Simulation summary

trigonal MgZn3Se3Te (P3m1), neutral Te on the Se site (next to 1 Mg and 3 Zn), 32-atom cell; HSE06; calculated widest gap near the Fermi level 1.647 eV; calculated gap between filled and empty levels 1.647 eV
CsAuF6 (R-3); r²SCAN; calculated smallest direct gap 2.945 eV
tetragonal Au2AgAl (P4/mmm); r²SCAN; density of states within about 0.4 eV of the Fermi level 0.271 states/eV per atom
cubic Cr3PtN (Pm-3m), Sn replacing Pt, 25% Sn; PBEsol (remark: not the ground state; doubtful); density of states within about 0.4 eV of the Fermi level 1.033 states/eV per atom
FeCo2 (C2/m), (001) surface, 4.0 Å film; HISS; calculated band gap 0.0 eV
tetragonal Pd7SnGe2 (I4/mmm); PBEsol (remark: without LO-TO splitting); highest zone-center phonon 245 cm-1
cubic Mn2IrAl (F-43m); PBEsol+DMFT; largest lasting moment of a d shell in the paramagnet 3.577 μB; largest instantaneous moment of a d shell 3.744 μB
CeC3O6H3 (R3m), neutral O vacancy (3-fold site), 26-atom cell, from the pure elements; PBEsol; formation energy 5.2 eV